DFT results

At the HSEsol level, tetragonal HfZrSi2O8 [I-4] shows a calculated band gap Eg of 5.96 eV. According to r2SCAN+rVV10, the (11-20) rhombohedral NiCu2Al4 surface [R3m] (d_slab = 6.9 Å) has a D(E) averaged from about 0.2 eV below to about 0.2 eV above EF of 0.488 states/eV per atom. According to r2SCAN meta-GGA, orthorhombic SiCO4 [C222_1] has a CBM effective mass of 0.54 m0. According to r2SCAN+D3(BJ), a bismuth substitutional on tellurium in trigonal HfZrSe3Te [P3m1] (on 1 of 4 sublattice sites) has an a-axis length of 3.788 Å, a c-axis lattice parameter of 12.81 Å, an average nearest-neighbor distance at the 3-coordinate dopant site of 3.045 Å and a relative change in mean atomic volume of -0.383 %. At the HSE06 hybrid DFT level, a gallium substitutional on tin (next to 6 Se) in a sheet of ordered SnSe1.5S0.5 (on 1 of 12 sublattice sites) (remark: doubtful) shows a calculated largest energy gap near the Fermi level of 1.124 eV and a M_tot per cell of 1 μ_B. At the vdW-DF2 level, the (100) orthorhombic ordered Ga0.2Al0.8Sb surface [Imm2] (d_slab = 6.5 Å) (remark: doubtful: it includes the strain energy of another functional's geometry) shows an E_surf of 0.55 J/m2. At the HSE06@PBE level, a neutral vacant tellurium site in orthorhombic Zn4SSeTe2 [Amm2] (calculated in a cell of 32 atoms) shows a calculated largest energy gap near the Fermi level of 1.834 eV and a calculated energy of the lowest unoccupied state relative to the highest occupied state of 1.834 eV. According to PBE+D3(BJ), a sheet of rhombohedral NbSSe [R3m] (3 layers thick) has a cleavage energy of 0.62 J/m2. At the MACE-MPA-0 (machine-learned potential) level, orthorhombic Mg2Zn2S3Te [Amm2] shows a V/N of 24.1 Å3/atom. According to revTPSS, the (010) orthorhombic Ga3As2Sb surface [Imm2] (d_slab = 18.5 Å) has a conduction band minimum below the vacuum level of 4.01 eV. At the HSE06@PBE level, the (010) monoclinic InGaPAs surface [Cm] (d_slab = 4.1 Å) shows a calculated minimum direct band gap of 2.509 eV. According to DFT (PBEsol), orthorhombic Ni2Si has a heat of formation of -0.63 eV/atom. As measured, it has a formation enthalpy of -34.1 kcal/mol (orthorhombic, 298 K).